Simulation summary

[DFT-PBEsol] MgBeZn₂Te₄(11-20) (P3m1), 10.6 Å thick: ionization potential (IP) = 5.32 eV
[hybrid DFT (HSE06)] Ba₂AuSe(100) (Cmcm), 11.3 Å thick: work function Φ = 2.36 eV
[DFT (r2SCAN)] Mg₃AuAg₂ (P4/mmm): density of electronic states g(E) within roughly 0.2 eV on either side of the Fermi level = 0.279 states/eV per atom
[hybrid DFT (HSE06)] ZrTi₂Mn(110) (P4/mmm), 4.2 Å thick (remark: doubtful: it includes the strain energy of another functional's geometry): specific surface energy = 1.99 J m-2
[r²SCAN+D3(BJ)] ZrPtS₂Se₂ (P-3m1), As_Se defect, substituted fraction x = 1/8: energy of substitution = 0.97 eV
[DFT (r2SCAN)] Ta₅W₄Al (P4/mmm): ΔEf = -0.13 eV atom⁻¹
[B1WC] ilmenite-type ZnSiO3 (R-3), Fe substituting for Zn, 1 in 8 (remark: doubtful): computed width of the largest electronic gap close to EF = 3.059 eV
[DFT (LDA)] Ti₃Ge(010) (Cmcm), 9.1 Å thick: density of electronic states g(E) within roughly 0.2 eV on either side of the Fermi level = 1.145 states/eV per atom
[N12-SX] Sr₂CuO₂Cl (R-3m): computed width of the largest electronic gap close to EF = 4.160 eV, computed electronic gap between occupied and empty levels = 4.160 eV
[PET-OMat-S+D3(BJ) (machine-learned potential)] GaSH (P1), P_S defect (site 1 of 2), substituted fraction x = 1/8: energy of substitution = 1.75 eV
[rMS-RPBEl] CoPdHf₃Si₄ (Cm) (remark: doubtful: it includes the strain energy of another functional's geometry): alloy formation enthalpy from the C2/m parent compounds Co₂Hf₃Si₄ and Pd₂Hf₃Si₄ = 19.42 meV per atom
[hybrid DFT (HSE06)] Sc₂Co₃In (P6₃/mmc) (remark: doubtful: it relaxed to a cell whose proportions differ from the given one's by over 8%): atomic volume = 16.9 Å³/atom